DFT-LDA run on tetragonal MnNiZn2 [P4/mmm, no. 123], (110) facet, 5.6 Å thick film finished: surface energy = 2.02 J/m²
PET-OMat-S (machine-learned potential) run on TaSiC2 [P63mc], (10-10) surface, 5.5 Å film finished: surface energy = 1.73 J/m²
DFT (PBE) run on L10 NiZn [P4/mmm, no. 123], (110) facet, 5.8 Å thick film finished: surface energy = 1.58 J/m²
PET-OMAD-S (machine-learned potential) run on rhombohedral Cd3Zn2S3Se2 [R3m, no. 160], (11-20) facet, 4.1 Å thick film finished: surface energy = 0.34 J/m²
SevenNet-0+D3(BJ) (machine-learned potential) run on trigonal cesium hexafluorozirconate [P-3m1, no. 164], (10-10) facet, 5.4 Å thick film finished: surface energy = 0.28 J/m²
DFT (r2SCAN) run on zinc-blende GaP [F-43m], (110) surface, 11.5 Å film (remark: doubtful: it includes the strain energy of another functional's geometry) finished: surface energy = 0.91 J/m²; vs expt.: surface energy 1.9 J/m² (zinc-blende, (110) face)
revTPSS run on trigonal Sn3Se2Te [P-3m1, no. 164], (11-20) facet, 6.5 Å thick film (remark: doubtful: it includes the strain energy of another functional's geometry) finished: surface energy = 0.47 J/m²
DFT (PBE) run on monoclinic indium tantalate, (001) facet, 10.4 Å thick film finished: surface energy = 1.22 J/m²
revPBE run on trigonal ScAlN2 [P3m1, no. 156], (11-20) facet, 5.0 Å thick film (remark: doubtful: it includes the strain energy of another functional's geometry) finished: surface energy = 1.53 J/m²
rSCAN run on BaSi [Cmcm], (001) surface, 16.4 Å film (remark: doubtful: it includes the strain energy of another functional's geometry) finished: surface energy = 0.47 J/m²
DFT (PBEsol) run on trigonal Ge2SiC [P3m1, no. 156], (11-20) facet, 7.2 Å thick film (remark: doubtful: it includes the strain energy of another functional's geometry) finished: surface energy = 0.76 J/m²
PBEsol+D3 run on KH2N [P42/ncm], (100) surface, 7.4 Å film (remark: doubtful: it includes the strain energy of another functional's geometry) finished: surface energy = 0.32 J/m²